Relaxed structures from a DFT study of Cd on Al's site at the P core of the 30° Shockley partial in AlP (F-43m)

They can include metastable forms and reference structures, such as a clean host or a free molecule. Learned potentials proposed many of the starting structures, and made any amorphous part.

The defect in the dipole's cell (Al287CdP288, charge -3), relaxed in r2SCAN:
576
Lattice="20.7067 -18.9869 0.9243 19.6401 18.9869 -0.847 0 0 15.4947" pbc="T T T"
P 12.062 9.07 -0.367
Al 27.75 9.879 -0.299
P 16.603 5.915 -0.204
P 23.328 5.917 -0.171
Al 18.839 6.7 -0.17
Al 25.556 6.706 -0.224
P 18.819 9.072 -0.182
P 25.526 9.071 -0.225
Al 14.312 9.852 -0.248
Al 21.056 9.861 -0.175
P 14.341 12.232 -0.223
Al 23.295 13.025 -0.164
Al 23.396 3.549 -0.116
P 21.059 12.23 -0.138
Al 16.59 13.021 -0.147
P 16.647 15.394 -0.059
P 23.313 15.39 -0.086
Al 21.303 0.387 0.024
Al 18.895 16.201 -0.034
Al 12.562 -2.832 0.246
Al 25.947 -2.759 0.214
P 30.56 -3.47 0.358
Al 10.371 -6.076 0.451
Al 30.541 -5.868 0.454
P 10.399 -3.761 0.46
P 8.107 -6.759 0.581
Al 5.9 -2.786 0.703
Al 32.831 -2.723 0.793
P 5.931 -0.422 0.882
Al 3.775 0.418 0.947
P 39.755 -0.41 1.034
Al 37.554 0.395 1.093
P 4.039 2.783 1.147
P 33.001 -0.367 1.18
Al 6.332 3.512 1.237
P 6.422 5.909 1.323
Al 33.311 3.614 1.422
P 11.09 2.658 1.496
P 33.353 5.974 1.467
Al 8.688 6.699 1.496
Al 10.939 9.896 1.547
P 9.249 -0.598 1.636
P 31.084 2.921 1.573
P 13.214 5.907 1.644
Al 28.886 6.761 1.601
P 28.874 9.113 1.619
Al 13.259 3.518 1.692
P 26.676 5.926 1.708
Al 15.453 6.693 1.72
P 15.451 9.073 1.699
Al 24.411 9.866 1.72
P 29.004 -0.418 1.848
P 17.812 2.76 1.818
P 24.515 2.758 1.827
Al 20.038 3.546 1.831
Al 26.734 3.554 1.761
P 19.973 5.917 1.773
Al 22.204 6.705 1.765
P 22.178 9.074 1.758
Al 17.693 9.859 1.753
P 17.709 12.233 1.79
P 24.408 12.23 1.755
Al 19.95 13.027 1.808
Al 11.381 0.364 1.909
Al 24.649 0.389 1.937
P 19.991 15.397 1.892
Al 22.231 16.207 1.873
P 15.76 -0.406 1.982
P 22.43 -0.406 1.972
Al 17.96 0.393 1.959
P 18.071 -16.216 2.131
Al 20.306 -15.415 2.094
P 20.334 -3.561 2.105
Al 15.862 -2.771 2.115
Al 22.565 -2.774 2.105
P 20.385 -13.041 2.167
Al 22.632 -12.255 2.177
Al 15.94 -12.238 2.228
P 22.655 -9.878 2.2
Al 18.176 -9.086 2.206
Al 24.905 -9.1 2.246
P 18.157 -6.717 2.191
P 24.894 -6.722 2.213
Al 20.389 -5.93 2.171
P 13.662 -3.594 2.198
P 27.095 -3.555 2.188
Al 29.336 -2.732 2.227
Al 31.062 0.646 2.172
P 15.945 -9.872 2.256
Al 13.691 -5.954 2.255
Al 27.139 -5.927 2.28
Al 9.255 -2.888 2.334
P 29.399 -9.888 2.358
Al 11.483 -9.136 2.369
P 11.484 -6.795 2.385
P 31.668 -6.694 2.42
Al 6.999 -5.956 2.534
Al 33.928 -5.939 2.628
P 7.009 -3.601 2.599
P 33.979 -3.565 2.715
Al 36.249 -2.784 2.812
Al 7.235 0.326 2.76
P 2.68 -0.406 2.864
Al 0.494 0.405 2.921
P 36.452 -0.416 3.016
Al 34.236 0.361 3.111
P 7.401 2.65 3.132
P 34.383 2.752 3.324
P 9.82 5.989 3.442
Al 32.239 6.759 3.423
Cd 9.819 3.42 3.541
Al 30.032 3.686 3.545
P 29.994 6.034 3.535
P 12.084 9.108 3.505
Al 12.051 6.712 3.551
Al 25.556 6.717 3.648
P 25.53 9.082 3.648
Al 14.325 9.879 3.625
Al 27.755 9.892 3.569
P 14.424 2.759 3.685
P 27.856 2.762 3.689
Al 16.653 3.542 3.735
P 16.603 5.917 3.67
P 23.329 5.92 3.701
Al 18.838 6.7 3.704
P 18.822 9.073 3.692
Al 21.059 9.864 3.699
P 21.067 12.234 3.734
P 14.347 12.258 3.653
Al 16.596 13.033 3.73
Al 23.304 13.033 3.706
Al 27.966 0.374 3.82
P 21.168 2.757 3.779
Al 23.389 3.55 3.755
P 16.647 15.405 3.825
P 23.34 15.398 3.778
Al 18.899 16.206 3.846
P 12.405 -0.421 3.93
P 19.075 -0.401 3.914
P 25.745 -0.404 3.902
Al 14.597 0.392 3.886
Al 21.292 0.388 3.893
P 21.408 -16.208 4.022
Al 23.668 -15.419 4.034
Al 19.196 -2.768 4.03
Al 16.965 -15.426 4.084
P 23.749 -13.041 4.111
Al 19.274 -12.255 4.113
P 19.293 -9.881 4.139
Al 21.532 -9.093 4.135
P 21.517 -6.72 4.114
Al 17.028 -5.925 4.127
Al 23.759 -5.936 4.137
P 16.975 -3.559 4.066
P 23.704 -3.564 4.063
Al 12.516 -2.779 4.112
Al 25.941 -2.765 4.096
P 17.039 -13.049 4.15
Al 26.017 -12.279 4.178
P 26.038 -9.888 4.191
Al 14.825 -9.083 4.202
P 14.804 -6.721 4.195
P 28.297 -6.696 4.239
P 30.571 -3.461 4.229
P 12.598 -9.872 4.304
Al 28.29 -9.092 4.289
Al 10.351 -5.974 4.306
Al 30.545 -5.865 4.327
P 10.333 -3.633 4.289
P 8.111 -6.742 4.45
Al 5.934 -2.766 4.576
Al 32.863 -2.753 4.658
P 6.024 -0.408 4.692
Al 3.846 0.405 4.782
Al 31.122 0.646 4.765
P 39.743 -0.405 4.932
Al 37.531 0.392 4.99
P 4.068 2.773 5.043
P 33.183 -0.431 5.078
Al 6.373 3.486 5.079
P 6.434 5.89 5.185
Al 33.333 3.621 5.284
P 33.361 5.981 5.336
Al 8.693 6.697 5.345
Al 10.94 9.896 5.418
P 31.125 2.902 5.458
P 13.216 5.911 5.509
Al 28.882 6.783 5.485
P 28.87 9.137 5.499
P 9.146 -0.54 5.606
P 11.122 2.657 5.612
Al 13.285 3.521 5.628
Al 26.726 3.564 5.611
P 19.973 5.916 5.648
P 26.674 5.936 5.578
Al 15.453 6.697 5.592
Al 22.204 6.705 5.639
P 15.455 9.077 5.571
P 22.179 9.075 5.632
Al 17.697 9.862 5.627
Al 24.411 9.869 5.595
P 24.408 12.232 5.629
P 17.805 2.761 5.694
P 24.508 2.762 5.695
Al 20.034 3.544 5.706
P 17.719 12.236 5.662
Al 19.961 13.032 5.681
Al 22.261 16.212 5.74
P 22.408 -0.408 5.845
P 29.181 -0.355 5.754
Al 17.927 0.392 5.833
Al 24.62 0.392 5.816
P 20.015 15.403 5.762
P 15.709 -0.396 5.859
Al 11.251 0.332 5.882
P 18.067 -16.218 6.006
Al 20.306 -15.42 5.971
P 20.387 -13.044 6.042
Al 22.635 -12.256 6.05
Al 20.387 -5.93 6.043
P 20.328 -3.561 5.977
Al 15.83 -2.761 5.99
Al 22.559 -2.775 5.979
Al 15.945 -12.233 6.1
P 15.947 -9.868 6.127
P 22.66 -9.878 6.073
Al 18.178 -9.083 6.079
Al 24.91 -9.096 6.115
P 18.155 -6.715 6.063
P 24.904 -6.715 6.086
Al 13.668 -5.92 6.129
P 13.616 -3.559 6.072
P 27.121 -3.535 6.06
Al 29.366 -2.697 6.1
Al 11.466 -9.073 6.245
Al 27.15 -5.914 6.153
Al 9.212 -2.756 6.22
P 29.4 -9.888 6.26
P 11.444 -6.713 6.262
P 31.667 -6.693 6.297
Al 6.997 -5.952 6.406
Al 33.926 -5.938 6.511
P 7.009 -3.607 6.474
P 33.97 -3.563 6.612
Al 7.283 0.366 6.626
Al 36.239 -2.778 6.696
P 2.757 -0.401 6.729
Al 0.551 0.4 6.789
P 36.416 -0.407 6.924
Al 34.2 0.412 7.042
P 7.537 2.727 7.037
P 34.389 2.784 7.206
P 9.816 5.856 7.319
Al 32.235 6.76 7.285
Al 9.844 3.44 7.37
Al 30.007 3.641 7.393
P 29.999 6.002 7.396
Al 12.058 6.676 7.423
P 12.067 9.076 7.379
Al 27.753 9.909 7.448
P 16.603 5.918 7.545
Al 25.557 6.717 7.524
P 25.531 9.085 7.523
Al 14.317 9.857 7.497
P 14.347 12.237 7.524
Al 27.985 0.419 7.637
P 14.455 2.754 7.59
P 27.825 2.784 7.551
Al 16.675 3.543 7.626
Al 23.394 3.552 7.63
P 23.329 5.922 7.576
Al 18.84 6.703 7.579
P 18.825 9.077 7.567
Al 21.062 9.869 7.573
P 21.074 12.241 7.61
Al 16.597 13.024 7.6
Al 23.313 13.041 7.582
P 25.768 -0.395 7.746
P 21.17 2.757 7.654
P 16.659 15.397 7.69
P 23.357 15.41 7.66
Al 18.912 16.202 7.713
P 19.067 -0.402 7.779
Al 14.56 0.386 7.79
Al 21.286 0.388 7.767
P 21.417 -16.211 7.896
Al 23.672 -15.423 7.903
P 16.965 -3.559 7.929
P 23.71 -3.561 7.93
Al 19.188 -2.769 7.899
P 12.356 -0.427 7.875
Al 16.976 -15.42 7.962
P 17.043 -13.044 8.023
P 23.753 -13.044 7.983
Al 19.278 -12.253 7.987
Al 26.019 -12.28 8.031
P 19.296 -9.879 8.01
Al 21.535 -9.092 8.006
P 21.521 -6.719 7.984
Al 17.022 -5.925 7.995
Al 23.762 -5.933 8.007
Al 12.484 -2.775 8.02
Al 25.949 -2.758 7.961
P 26.036 -9.889 8.061
Al 14.82 -9.08 8.069
P 14.795 -6.716 8.057
P 28.293 -6.693 8.118
P 30.56 -3.471 8.108
P 12.59 -9.864 8.16
Al 28.284 -9.084 8.168
Al 10.318 -5.891 8.207
Al 30.542 -5.869 8.203
P 10.264 -3.53 8.216
P 8.103 -6.725 8.331
Al 5.961 -2.765 8.446
Al 32.83 -2.725 8.542
P 6.129 -0.397 8.578
Al 3.92 0.4 8.664
P 39.782 -0.41 8.789
Al 37.574 0.393 8.845
P 32.997 -0.368 8.929
P 4.1 2.775 8.903
Al 6.385 3.537 8.954
P 6.424 5.923 9.06
Al 33.31 3.614 9.164
P 33.353 5.975 9.201
Al 8.692 6.671 9.227
P 31.082 2.922 9.317
Al 28.887 6.773 9.346
Al 10.942 9.888 9.294
P 11.005 2.695 9.384
P 13.209 5.899 9.391
P 15.448 9.07 9.446
P 28.873 9.129 9.364
Al 13.245 3.512 9.476
Al 26.736 3.56 9.506
P 19.973 5.917 9.522
P 26.678 5.932 9.453
Al 15.452 6.689 9.468
Al 22.205 6.708 9.513
P 22.18 9.077 9.506
Al 17.692 9.86 9.501
Al 24.413 9.872 9.469
P 17.715 12.235 9.537
P 24.411 12.237 9.508
P 29.002 -0.418 9.594
P 17.818 2.757 9.577
P 24.518 2.761 9.57
Al 20.042 3.546 9.584
Al 19.958 13.031 9.555
P 20.014 15.404 9.639
Al 22.261 16.215 9.616
P 15.725 -0.406 9.729
P 22.43 -0.407 9.707
Al 17.937 0.388 9.703
Al 24.649 0.392 9.678
Al 20.315 -15.42 9.844
P 20.333 -3.561 9.841
Al 22.564 -2.774 9.847
Al 11.201 0.344 9.818
P 18.079 -16.218 9.88
P 20.39 -13.045 9.915
Al 22.637 -12.257 9.92
P 22.656 -9.88 9.947
Al 18.177 -9.085 9.947
P 18.156 -6.718 9.927
Al 20.388 -5.93 9.912
P 13.622 -3.576 9.947
P 27.094 -3.554 9.937
Al 15.833 -2.77 9.862
Al 31.059 0.647 9.917
Al 15.94 -12.238 9.97
P 15.946 -9.873 9.991
Al 24.905 -9.102 9.987
P 24.894 -6.724 9.959
Al 13.671 -5.933 10.002
Al 27.137 -5.925 10.03
Al 29.335 -2.733 9.974
P 29.408 -9.913 10.122
Al 11.466 -9.076 10.105
P 11.443 -6.716 10.118
P 31.668 -6.701 10.17
Al 6.999 -5.943 10.29
Al 9.228 -2.749 10.257
Al 33.928 -5.944 10.375
P 7.013 -3.592 10.368
P 33.98 -3.568 10.462
Al 36.25 -2.787 10.556
P 2.773 -0.395 10.594
Al 7.227 0.392 10.573
Al 0.557 0.398 10.659
P 9.304 -0.509 10.822
P 36.451 -0.418 10.757
Al 34.235 0.36 10.854
P 7.489 2.757 10.916
P 34.382 2.752 11.066
Al 9.794 3.436 11.235
P 9.807 5.851 11.204
Al 32.238 6.756 11.152
Al 30.031 3.685 11.289
P 29.994 6.033 11.277
Al 12.052 6.67 11.306
P 12.064 9.07 11.255
Al 27.756 9.89 11.32
P 14.424 2.74 11.443
P 27.855 2.762 11.433
P 16.599 5.912 11.42
P 23.331 5.92 11.448
Al 25.558 6.717 11.395
P 18.82 9.071 11.44
P 25.53 9.082 11.396
Al 14.312 9.857 11.373
Al 21.058 9.865 11.447
P 14.338 12.24 11.399
P 21.178 2.755 11.525
Al 16.656 3.538 11.489
Al 23.396 3.55 11.501
Al 18.837 6.698 11.452
P 21.068 12.236 11.484
Al 16.589 13.024 11.475
Al 23.305 13.036 11.458
P 23.343 15.405 11.539
P 19.091 -0.406 11.64
P 25.743 -0.402 11.645
Al 21.303 0.386 11.63
Al 27.965 0.374 11.565
P 16.645 15.399 11.568
Al 18.898 16.203 11.585
Al 14.621 0.372 11.677
P 21.429 -16.212 11.767
Al 16.964 -15.427 11.826
Al 23.688 -15.424 11.771
P 16.982 -3.568 11.793
P 23.703 -3.565 11.805
Al 19.201 -2.773 11.767
Al 25.939 -2.762 11.841
P 12.43 -0.428 11.762
P 17.039 -13.049 11.892
P 23.753 -13.044 11.856
Al 19.273 -12.254 11.856
Al 26.013 -12.269 11.918
P 19.291 -9.88 11.882
P 26.035 -9.883 11.937
Al 14.828 -9.093 11.937
Al 21.53 -9.092 11.879
P 14.81 -6.734 11.92
P 21.515 -6.719 11.857
Al 17.032 -5.933 11.863
Al 23.757 -5.937 11.881
Al 12.517 -2.786 11.9
P 12.598 -9.876 12.015
Al 28.29 -9.098 12.037
P 28.297 -6.702 11.987
P 30.57 -3.464 11.976
Al 10.35 -5.975 12.104
Al 30.544 -5.868 12.074
P 10.327 -3.633 12.148
P 8.11 -6.745 12.205
Al 5.94 -2.766 12.328
Al 32.862 -2.755 12.403
P 6.061 -0.394 12.495
Al 31.119 0.646 12.509
Al 3.867 0.406 12.568
P 39.751 -0.406 12.651
Al 37.535 0.392 12.723
P 33.18 -0.431 12.821
P 4.083 2.779 12.788
Al 6.366 3.543 12.853
P 6.417 5.926 12.945
Al 33.332 3.619 13.026
P 33.359 5.978 13.071
Al 8.686 6.671 13.115
P 10.973 2.654 13.217
P 31.124 2.901 13.204
Al 28.882 6.769 13.231
P 28.872 9.119 13.244
Al 10.939 9.888 13.169
Al 13.229 3.483 13.345
P 13.197 5.877 13.267
P 26.672 5.929 13.324
Al 15.443 6.678 13.343
P 15.442 9.06 13.319
Al 24.409 9.86 13.343
P 17.826 2.757 13.433
P 24.51 2.76 13.443
Al 26.727 3.558 13.358
P 19.975 5.916 13.394
Al 22.206 6.704 13.385
P 22.176 9.071 13.379
Al 17.687 9.852 13.374
P 17.708 12.226 13.408
P 24.4 12.223 13.381
Al 19.949 13.025 13.427
P 29.179 -0.355 13.5
Al 20.048 3.546 13.45
P 19.996 15.396 13.509
Al 22.235 16.209 13.489
P 15.797 -0.418 13.594
P 22.412 -0.41 13.588
Al 17.988 0.391 13.573
Al 24.622 0.39 13.562
P 18.065 -16.218 13.748
Al 20.304 -15.418 13.707
P 20.331 -3.563 13.719
Al 15.87 -2.783 13.732
Al 22.561 -2.776 13.724
Al 11.177 0.301 13.671
P 20.385 -13.043 13.785
Al 22.632 -12.252 13.792
Al 15.945 -12.237 13.843
P 22.655 -9.875 13.818
Al 18.177 -9.086 13.823
P 18.156 -6.718 13.804
P 24.9 -6.714 13.832
Al 20.388 -5.931 13.788
P 13.67 -3.611 13.803
P 27.117 -3.533 13.805
Al 29.364 -2.697 13.846
P 15.947 -9.873 13.868
Al 24.905 -9.094 13.863
Al 13.697 -5.966 13.869
Al 27.146 -5.911 13.897
P 29.406 -9.914 13.996
Al 11.484 -9.14 13.977
P 11.488 -6.801 13.988
P 31.664 -6.701 14.043
Al 9.222 -2.899 14.14
Al 6.991 -5.977 14.159
P 6.984 -3.626 14.241
Al 33.923 -5.943 14.257
P 33.967 -3.567 14.357
Al 36.235 -2.779 14.438
P 2.709 -0.402 14.468
Al 0.514 0.403 14.524
Al 7.093 0.396 14.503
P 36.414 -0.407 14.658
P 9.193 -0.602 14.824
Al 34.198 0.414 14.783
P 7.491 2.741 14.797
P 34.386 2.787 14.952
Al 32.241 6.734 15.033
Al 9.822 3.429 15.108
Al 30.007 3.634 15.142
P 9.805 5.846 15.08
P 30 5.992 15.144
Al 12.05 6.669 15.182
P 14.457 2.744 15.294
P 27.824 2.78 15.3
Al 16.676 3.541 15.348
Al 27.983 0.416 15.385
P 21.174 2.756 15.402
P 12.513 -0.481 15.525
P 19.093 -0.404 15.534
P 25.765 -0.397 15.496
Al 14.669 0.38 15.502
P 21.4 -16.209 15.634
Al 23.651 -15.412 15.64
Al 19.206 -2.772 15.649
Al 16.973 -15.418 15.706
P 23.745 -13.036 15.728
Al 19.275 -12.251 15.732
P 21.517 -6.717 15.733
Al 17.035 -5.934 15.745
P 16.988 -3.569 15.68
P 23.708 -3.561 15.679
P 17.04 -13.042 15.77
Al 26.01 -12.27 15.806
P 19.292 -9.877 15.758
P 26.032 -9.882 15.811
Al 14.827 -9.099 15.818
Al 21.532 -9.091 15.755
P 14.814 -6.737 15.807
Al 23.759 -5.933 15.756
P 12.602 -9.899 15.906
Al 28.282 -9.082 15.904
P 28.291 -6.692 15.855
